First-principles data

According to PBE+D3(BJ), monoclinic In4AlGaAs6 (space group Cm) (remark: doubtful: the gap is so narrow that the bands may be crossed or inverted) has a theoretical lowest direct band-gap energy E_dir of 0.052 eV.

According to hybrid DFT (HSE06), tetragonal YSi2NbO8 (space group I-4) has a theoretical maximum gap around the Fermi energy of 4.213 eV and a theoretical E_LUMO − E_HOMO of 4.213 eV.

At the DFT (PBE) level, the (111) surface of L12 NbZn3 (space group Pm-3m) (9.1 Å film) shows a work function of 4.2 eV.

According to DFT (PBE), rhombohedral ordered Cd0.5Zn0.5Se0.25Te0.75 (space group R3m) has a lowest ω_opt(Γ) (< 0 if imaginary) of 28.21 cm-1.

According to DFT (PBEsol), triclinic Fe2SbAsS2 (space group P-1) has a lowest ω_opt(Γ) (< 0 if imaginary) of 114.8 cm-1.

According to rSCAN, a two-dimensional crystal of BiSbS3 (remark: doubtful) has an EA of 4.6 eV.

At the DFT (PBEsol) level, a V_Li⁰ center in ferroelectric LiNbO3 (space group R3c) (supercell size: 40 atoms) shows a mean outward relaxation of the nearest neighbours around the defect of 0.108 angstrom and a displacement d_max of the most displaced host atom of 0.139 angstrom.

According to DFT (PBE), a thin (10-10)-oriented layer of Ru (around 9 angstroms thick, outermost ruthenium swapped out for cobalt) has a density of states within about 0.2 eV of the Fermi energy of 1.269 states/eV per atom, a spin polarisation in the vicinity of the Fermi level of -1.63 % and a max. atomic spin moment m_s of 1.715 μB.